amorphous In-Ga-Zn oxide (In:Ga:Zn = 1:2:1), O atom (bonded to 2 Ga and 2 Zn at 1.88 to 2.23 Å), defect-free, quenched sample 6 by DFT-r2SCAN (remark: such values missed their lab check; a learned potential made the glass) => quadrupole coupling C_Q of ¹⁷O 3.91 MHz, field-gradient asymmetry η 0.28
a-In-Ga-O (cation ratio In:Ga = 1:1), O atom (bonded to 1 In and 2 Ga; 3.03 Å from the defect) at an O vacancy (charge +2; the missing O was bonded to 1 In and 2 Ga; nearest metals In at 2.2 Å, Ga at 2.4 Å, Ga at 2.8 Å, In at 2.9 Å and In at 3.4 Å) by DFT-r2SCAN (remark: such values missed their lab check; a learned potential made the glass; includes a lasting rearrangement of the glass) => quadrupole coupling C_Q of ¹⁷O 4.39 MHz, field-gradient asymmetry η 0.39
amorphous Ga-Zn oxide (Ga:Zn = 1:2), O atom (bonded to 2 Ga and 1 Zn at 1.82 to 1.91 Å), defect-free, quenched sample 7 by DFT-r2SCAN (remark: such values missed their lab check; a learned potential made the glass) => quadrupole coupling C_Q of ¹⁷O 5.27 MHz, field-gradient asymmetry η 0.59
non-crystalline In–Ga–Zn oxide with [In]:[Ga]:[Zn] = 1:3:6, O atom (bonded to 2 Ga and 1 Zn at 1.85 to 2.00 Å), sample 5, generated by quenching, no defect introduced by HSE06 on r2SCAN geometries (remark: such values missed their lab check; a learned potential made the glass) => quadrupole coupling C_Q of ¹⁷O 4.61 MHz
amorphous In-Zn oxide (In:Zn = 1:3), O atom (bonded to 1 In and 3 Zn; 2.79 Å from the defect) at interstitial H (charge +1; as a hydroxyl; nearest metals Zn at 2.4 Å, Zn at 2.4 Å, Zn at 2.6 Å, Zn at 2.6 Å and In at 2.6 Å) by HSE06 on r2SCAN geometries (remark: such values missed their lab check; a learned potential made the glass) => quadrupole coupling C_Q of ¹⁷O -1.80 MHz
a-Ga-Zn-O (cation ratio Ga:Zn = 5:1), O atom (bonded to 2 Ga and 1 Zn; 2.86 Å from the defect) at an O vacancy with one H 2.1 Å away (charge -1; as H on metal; the missing O was bonded to 3 Ga; the metals nearest to the vacant site are Ga at 1.5 Å, Ga at 1.6 Å, Ga at 2.1 Å, Ga at 3.2 Å and Zn at 3.3 Å) by DFT-r2SCAN (remark: such values missed their lab check; a learned potential made the glass; metals trap two of the electrons) => quadrupole coupling C_Q of ¹⁷O 6.08 MHz, field-gradient asymmetry η 0.73
a-In-Ga-O (cation ratio In:Ga = 1:5), O atom (bonded to 1 In and 2 Ga at 1.82 to 2.08 Å) (the higher in coupling of 2 such), sample 5, generated by quenching, no defect introduced by DFT-r2SCAN (remark: such values missed their lab check; a learned potential made the glass) => quadrupole coupling C_Q of ¹⁷O 5.28 MHz, field-gradient asymmetry η 0.56
a-InGaZnO₄ (cooling rate 270 K/ps), O atom (bonded to 1 In, 1 Ga and 1 Zn; 3.87 Å from the defect) at interstitial H (charge -1; as a hydroxyl; nearest metals Zn at 2.3 Å, Zn at 2.4 Å, In at 3.0 Å, Ga at 3.0 Å and In at 3.0 Å) by DFT-r2SCAN (remark: such values missed their lab check; a learned potential made the glass; metals trap two of the electrons, and in HSE06 such forms are almost never as stable as charge +1) => quadrupole coupling C_Q of ¹⁷O 3.89 MHz, field-gradient asymmetry η 0.65
a-In-Zn-O (cation ratio In:Zn = 5:1), O atom (bonded to 4 In; 2.85 Å from the defect) at interstitial H (charge +1; as a hydroxyl; nearest metals In at 2.6 Å, In at 2.6 Å, In at 2.6 Å, In at 2.8 Å and Zn at 2.8 Å) by HSE06 on r2SCAN geometries (remark: such values missed their lab check; a learned potential made the glass; includes a lasting rearrangement of the glass) => quadrupole coupling C_Q of ¹⁷O -2.64 MHz
a-Ga-Zn-O (cation ratio Ga:Zn = 2:1), O atom (neighbours Ga at 1.87 Å (which has 4 O), Ga at 1.89 Å (4 O), Ga at 2.04 Å (5 O); 3.32 Å from the defect) at an O vacancy with one H 2.5 Å away (charge -1; as H on metal; the missing O was bonded to 2 Ga and 2 Zn; the metals nearest to the vacant site are Zn at 1.6 Å, Ga at 2.1 Å, Ga at 2.2 Å, Zn at 2.4 Å and Ga at 3.6 Å) by DFT-r2SCAN (remark: such values missed their lab check; a learned potential made the glass; metals trap two of the electrons) => quadrupole coupling C_Q of ¹⁷O 5.60 MHz, field-gradient asymmetry η 0.13
a-In-Ga-O (cation ratio In:Ga = 1:2), O atom (bonded to 1 In and 2 Ga; 3.17 Å from the defect) at an O vacancy (charge +2; the missing O was bonded to 1 In and 2 Ga; nearest metals Ga at 2.1 Å, In at 2.1 Å, Ga at 2.2 Å, Ga at 2.6 Å and Ga at 3.4 Å) by DFT-r2SCAN (remark: such values missed their lab check; a learned potential made the glass) => quadrupole coupling C_Q of ¹⁷O 4.45 MHz, field-gradient asymmetry η 0.51
non-crystalline In–Ga–Zn oxide with [In]:[Ga]:[Zn] = 1:4:1, O atom (bonded to 1 In and 2 Ga at 1.81 to 2.04 Å), sample 5, generated by quenching, no defect introduced by HSE06 on r2SCAN geometries (remark: such values missed their lab check; a learned potential made the glass) => quadrupole coupling C_Q of ¹⁷O 4.47 MHz